DFT results

We ran r2SCAN+rVV10 on the reaction O-H* + MoCl5 → O-MoCl4* + HCl on β-Si<sub>3</sub>N<sub>4</sub>(0001) surface terminated with 6.0 OH nm⁻² and 6.0 NH nm⁻² (1.50 nm² cell) (remark: the slab has a lower form) and found that its partial charge of the reacting O atom at the transition state from Bader analysis is -1.33 e, its partial charge of the reacting H atom at the transition state from Bader analysis is 0.50 e, its partial charge of the reacting Mo atom at the transition state from Bader analysis is 2.18 e and its partial charge of the reacting Cl atom at the transition state from Bader analysis is -0.49 e.
We ran ωB97M-V/SMD//B3LYP-D4 on the transition state in the aqueous cleavage of the Ti-N bond of Ti(NH2)3-NHTi(NH2)3 (a cluster model of a nitrogen-rich nitride of Ti) by water (3 further explicit waters, in pure water, hydrolysis; at this point: Ti-N breaks) and found that its Ti–N(leaving group) Wiberg bond index is 0.06, its IAO charge on the central Ti atom is 1.27 e and its IAO charge q(N) of the leaving atom is -1.03 e.
We ran LAK on r2SCAN geometries on an In atom (bonded to 6 O; 3.42 Å from the defect) at an O vacancy holding two H (charge +2; as one H on metal and a hydroxyl; the missing O was bonded to 2 Ga and 1 Zn; nearest metals Ga at 1.9 Å, Ga at 1.9 Å, Zn at 2.6 Å, In at 3.6 Å and Ga at 3.8 Å) in underdense amorphous InGaZnO<sub>4</sub> of density 5.24 g/cm³ (remark: such values missed their lab check, which had only other elements; a learned potential made the glass) and found that its C_Q (e²qQ/h) of ¹¹⁵In is -342 MHz.
We ran optB86b-vdW on a bilayer of WSSe (Se-W-S from the bottom) on WSSe (S-W-Se from the bottom) in AbA BaB stacking (sites lettered from the bottom, anions in capitals) (remark: not checked against measurements) and found that its VBM relative to the vacuum level above is -5.845 eV and its energy of the conduction band bottom with the top-side vacuum level set to zero is -4.436 eV.
When the recoil ejection of F from the surface of initially bare Si(100), with buckled dimers (p(2×2)), then modified (added HF: 6.8 per nm²) (kick along the outward normal to the F atom, which has 1 F-Si bond to the surface and is outermost, 1.18 nm² cell at 0 K) is calculated with HSE06 on r2SCAN geometries (remark: the same calculation in r2SCAN missed its lab check on differences between elements' cohesive energies), the neutral F removal energy at frozen geometry is 6.59 eV.
When dissociative electron attachment to gas-phase MoBr producing Mo⁻ and Br is calculated with PBE0-D3(BJ)//ωB97X-D3(BJ) (remark: not checked against measurements; includes a large, rough spin-orbit shift), the E<sub>th</sub> (thermochemical, 0 K) is 2.85 eV.
When the gas-phase reaction MoF5(OMe) → MoF5 + OMe is calculated with PBE0-D3(BJ) (remark: not checked against measurements), the reaction enthalpy for bond cleavage at 298 K is 249.3 kJ mol⁻¹ and the entropy of reaction at 298 K and 1 bar is 181 J/(mol K).
When one oxygen atom on suspended defect-free graphene is calculated with transition-state theory on HSE06-D3(BJ) on r2SCAN+rVV10 geometries (remark: not checked against measurements; bonds of the sheet break open; the atom probably desorbs more easily than it passes; rough, by a factor of ten or more; no tunnelling), the log10 of the rate constant in s⁻¹ for crossing the barrier through the sheet from the landing site at 25 °C is -76.4 and the log10 of the rate constant in s⁻¹ for crossing the barrier through the sheet from the landing site at 400 °C is -26.6.
When antipolar o-ZrO<sub>2</sub> (Pbca) with Ce substituted at 6.25% of the cation sites (clamped to the polar phase's (001) plane at -3% biaxial strain, in its own lowest orientation, one quasi-random Zr30Ce2O64 cell) is calculated with r2SCAN+rVV10, the average AIM (Bader) charge of Ce is 2.41 e, the average AIM (Bader) charge of Zr is 2.69 e and the average AIM (Bader) charge of O is -1.33 e.
We ran r2SCAN-D4//ωB97X-D3(BJ) on the gas-phase dissociative electron attachment e⁻ + IrCp(C2H4)(CO) → IrCp(CO)⁻ + C2H4 (remark: not checked against measurements) and found that its E<sub>th</sub> (thermochemical, 0 K) is 1.02 eV.
When an O atom (bonded to 4 Hf at 2.14 to 2.81 Å and 1 Ta at 2.16 Å; 2.0 Å into the amorphous HfO2 from the electrode's outer plane) in a stack of TaN(001)/a-HfO<sub>2</sub>/TaN(001) MIM structure is calculated with PBEsol ΔSCF on r2SCAN geometries (remark: atoms' shifts narrowly missed their lab check; one small model of the interface; the oxide's binding energies are probably too high), the binding energy of the oxygen 1s core level from the Fermi energy, calibrated using one experimental line is 531.18 eV.
When interstitial Mo diffusion in W<sub>2</sub>C (P-31m, #162) is calculated with optB86b-vdW on r2SCAN geometries (remark: not checked against measurements), the migration barrier within the (001) plane is 0.89 eV, the migration barrier in all three dimensions is 1.17 eV and the dissolution energy of Mo at the rate-limiting saddle point (reference: bulk molybdenum) is 6.51 eV.